DFT results

PBEsol (partly with r2SCAN force constants) + T-matrix and Boltzmann transport run on wurtzite zinc oxide in P6_3mc, No. 186, Rh substitutional on Zn (RhZn), neutral, 3 unpaired electrons, 1e20 defects/cm³ (remark: the same calculation in r2SCAN missed its lab check; leaves out scattering by the defect's spin or reorientation) finished: average defect scattering rate of 1.5 THz phonons from the force-constant difference alone = 170 ns⁻¹, average defect scattering rate of 2 THz phonons from the force-constant difference alone = 51 ns⁻¹, average defect scattering rate of 3 THz phonons from the force-constant difference alone = 41 ns⁻¹, average defect scattering rate of 4 THz phonons from the force-constant difference alone = 41 ns⁻¹
HSE06 (partly with r2SCAN force constants) + T-matrix and Boltzmann transport run on β-Ga2O3 in C2/m, Pb on Ga's site, octahedral Ga site, charge +1, no free-carrier scattering, 1e20 defects/cm³ (remark: the same calculation in r2SCAN missed its lab check on dopants that give free carriers; the defect's scattering is probably a little low) finished: average defect scattering rate of 1.5 THz phonons from the force-constant difference alone = 0.59 ns⁻¹, average defect scattering rate of 2 THz phonons from the force-constant difference alone = 2.7 ns⁻¹, average defect scattering rate of 3 THz phonons from the force-constant difference alone = 19 ns⁻¹, average defect scattering rate of 4 THz phonons from the force-constant difference alone = 43 ns⁻¹, average defect scattering rate of 6 THz phonons from the force-constant difference alone = 42 ns⁻¹
HSE06 (partly with r2SCAN force constants) + T-matrix and Boltzmann transport run on cubic diamond (carbon), Ca substitutional (CaC), charge +2, 2 unpaired electrons, no free-carrier scattering, 1e20 defects/cm³ (remark: the same calculation in r2SCAN missed its lab check on dopants that give free carriers; leaves out scattering by the defect's spin or reorientation; rough, as its spin state depends on the k-points) finished: average defect scattering rate of 4 THz phonons from the force-constant difference alone = 6.2 ns⁻¹, average defect scattering rate of 6 THz phonons from the force-constant difference alone = 260 ns⁻¹, average defect scattering rate of 8 THz phonons from the force-constant difference alone = 470 ns⁻¹, average defect scattering rate of 12 THz phonons from the force-constant difference alone = 83 ns⁻¹, average defect scattering rate of 16 THz phonons from the force-constant difference alone = 170 ns⁻¹, average defect scattering rate of 24 THz phonons from the force-constant difference alone = 140 ns⁻¹
PBEsol (partly with r2SCAN force constants) + T-matrix and Boltzmann transport run on c-indium oxide, Ru substitutional on In (RuIn), S6-symmetric In site, charge +2, 3 unpaired electrons, no free-carrier scattering, 1e20 defects/cm³ (remark: the same calculation in r2SCAN missed its lab check on dopants that give free carriers; the defect's scattering is probably a little low; leaves out scattering by the defect's spin or reorientation; the change in the bonds probably reaches beyond the atoms calculated) finished: average defect scattering rate of 0.5 THz phonons from the force-constant difference alone = 0.020 ns⁻¹, average defect scattering rate of 1 THz phonons from the force-constant difference alone = 0.30 ns⁻¹, average defect scattering rate of 1.5 THz phonons from the force-constant difference alone = 1.5 ns⁻¹, average defect scattering rate of 2 THz phonons from the force-constant difference alone = 6.4 ns⁻¹, average defect scattering rate of 3 THz phonons from the force-constant difference alone = 49 ns⁻¹, average defect scattering rate of 4 THz phonons from the force-constant difference alone = 64 ns⁻¹
HSE06 (partly with r2SCAN force constants) + T-matrix and Boltzmann transport run on rutile SnO2 in P42/mnm, Mn on Sn's site, neutral, 3 unpaired electrons, 1e20 defects/cm³ (remark: the same calculation in r2SCAN missed its lab check; leaves out scattering by the defect's spin or reorientation) finished: average defect scattering rate of 1.5 THz phonons from the force-constant difference alone = 0.11 ns⁻¹, average defect scattering rate of 2 THz phonons from the force-constant difference alone = 0.47 ns⁻¹, average defect scattering rate of 3 THz phonons from the force-constant difference alone = 6.9 ns⁻¹, average defect scattering rate of 4 THz phonons from the force-constant difference alone = 31 ns⁻¹, average defect scattering rate of 6 THz phonons from the force-constant difference alone = 33 ns⁻¹, average defect scattering rate of 8 THz phonons from the force-constant difference alone = 64 ns⁻¹
r2SCAN + T-matrix and Boltzmann transport run on wurtzite gallium nitride in P6_3mc, No. 186, Sb substitutional on Ga (SbGa), charge +1, 1 unpaired electron, no free-carrier scattering, 1e20 defects/cm³ (remark: this method missed its lab check on dopants that give free carriers; the defect's scattering is probably a little low; leaves out scattering by the defect's spin or reorientation) finished: average defect scattering rate of 1 THz phonons from the force-constant difference alone = 10 ns⁻¹, average defect scattering rate of 1.5 THz phonons from the force-constant difference alone = 350 ns⁻¹, average defect scattering rate of 2 THz phonons from the force-constant difference alone = 250 ns⁻¹, average defect scattering rate of 3 THz phonons from the force-constant difference alone = 80 ns⁻¹, average defect scattering rate of 4 THz phonons from the force-constant difference alone = 65 ns⁻¹, average defect scattering rate of 6 THz phonons from the force-constant difference alone = 41 ns⁻¹
r2SCAN + T-matrix and Boltzmann transport run on zinc-blende boron nitride, Fe substitutional on B (FeB), charge -1, 4 unpaired electrons, no free-carrier scattering, 1e20 defects/cm³ (remark: this method missed its lab check on dopants that give free carriers; the defect's scattering is probably a little low; leaves out scattering by the defect's spin or reorientation) finished: average defect scattering rate of 3 THz phonons from the force-constant difference alone = 0.18 ns⁻¹, average defect scattering rate of 4 THz phonons from the force-constant difference alone = 0.62 ns⁻¹, average defect scattering rate of 6 THz phonons from the force-constant difference alone = 4.2 ns⁻¹, average defect scattering rate of 8 THz phonons from the force-constant difference alone = 26 ns⁻¹, average defect scattering rate of 12 THz phonons from the force-constant difference alone = 210 ns⁻¹, average defect scattering rate of 16 THz phonons from the force-constant difference alone = 140 ns⁻¹
r2SCAN + T-matrix and Boltzmann transport run on zinc-blende InAs in F-43m, Mn on In's site, charge -1, 5 unpaired electrons, no free-carrier scattering, 1e20 defects/cm³ (remark: this method missed its lab check on dopants that give free carriers; the defect's scattering is probably a little low; leaves out scattering by the defect's spin or reorientation; the change in the bonds probably reaches beyond the atoms calculated; the host's gap nearly or wholly closes in this functional) finished: average defect scattering rate of 0.5 THz phonons from the force-constant difference alone = 0.043 ns⁻¹, average defect scattering rate of 1 THz phonons from the force-constant difference alone = 1.4 ns⁻¹, average defect scattering rate of 1.5 THz phonons from the force-constant difference alone = 14 ns⁻¹, average defect scattering rate of 2 THz phonons from the force-constant difference alone = 14 ns⁻¹
HSE06 (partly with r2SCAN force constants) + T-matrix and Boltzmann transport run on indium gallium zinc oxide in R3m, No. 160, Rh substitutional on In (RhIn), ordered model, neutral, 1e20 defects/cm³ (remark: the same calculation in r2SCAN missed its lab check; the real, disordered material conducts heat much less well) finished: average defect scattering rate of 0.5 THz phonons from the force-constant difference alone = 0.0040 ns⁻¹, average defect scattering rate of 1 THz phonons from the force-constant difference alone = 0.060 ns⁻¹, average defect scattering rate of 1.5 THz phonons from the force-constant difference alone = 0.31 ns⁻¹, average defect scattering rate of 2 THz phonons from the force-constant difference alone = 0.93 ns⁻¹, average defect scattering rate of 3 THz phonons from the force-constant difference alone = 33 ns⁻¹, average defect scattering rate of 4 THz phonons from the force-constant difference alone = 26 ns⁻¹
PBEsol (partly with r2SCAN force constants) + T-matrix and Boltzmann transport run on 4H-silicon carbide, Al substitutional on C (AlC), 4H polytype, hexagonal (h) C site, charge +4, 1 unpaired electron, Al relaxed off the site, like an interstitial beside a vacancy, no free-carrier scattering, 1e20 defects/cm³ (remark: the same calculation in r2SCAN missed its lab check on dopants that give free carriers; the defect's scattering is probably a little low; leaves out scattering by the defect's spin or reorientation; rough, as its electronic state depends on the k-points; sensitive to a small gap between the defect's levels) finished: average defect scattering rate of 2 THz phonons from the force-constant difference alone = 2.6 ns⁻¹, average defect scattering rate of 3 THz phonons from the force-constant difference alone = 21 ns⁻¹, average defect scattering rate of 4 THz phonons from the force-constant difference alone = 140 ns⁻¹, average defect scattering rate of 6 THz phonons from the force-constant difference alone = 350 ns⁻¹, average defect scattering rate of 8 THz phonons from the force-constant difference alone = 180 ns⁻¹, average defect scattering rate of 12 THz phonons from the force-constant difference alone = 200 ns⁻¹
r2SCAN + T-matrix and Boltzmann transport run on beta-Si3N4 in P63/m, Pb on Si's site, neutral, 1e20 defects/cm³ (remark: this method missed its lab check; this method makes the pure crystal's conductivity far too high) finished: average defect scattering rate of 2 THz phonons from the force-constant difference alone = 0.93 ns⁻¹, average defect scattering rate of 3 THz phonons from the force-constant difference alone = 14 ns⁻¹, average defect scattering rate of 4 THz phonons from the force-constant difference alone = 27 ns⁻¹, average defect scattering rate of 6 THz phonons from the force-constant difference alone = 180 ns⁻¹, average defect scattering rate of 8 THz phonons from the force-constant difference alone = 170 ns⁻¹, average defect scattering rate of 12 THz phonons from the force-constant difference alone = 110 ns⁻¹
PBEsol (partly with r2SCAN force constants) + T-matrix and Boltzmann transport run on zinc-blende GeSi in F-43m, Cd on Si's site, ordered model, charge -2, no free-carrier scattering, 1e20 defects/cm³ (remark: the same calculation in r2SCAN missed its lab check on dopants that give free carriers; the real, disordered material conducts heat much less well) finished: average defect scattering rate of 0.5 THz phonons from the force-constant difference alone = 0.027 ns⁻¹, average defect scattering rate of 1 THz phonons from the force-constant difference alone = 0.48 ns⁻¹, average defect scattering rate of 1.5 THz phonons from the force-constant difference alone = 4.1 ns⁻¹, average defect scattering rate of 2 THz phonons from the force-constant difference alone = 140 ns⁻¹, average defect scattering rate of 3 THz phonons from the force-constant difference alone = 82 ns⁻¹, average defect scattering rate of 4 THz phonons from the force-constant difference alone = 66 ns⁻¹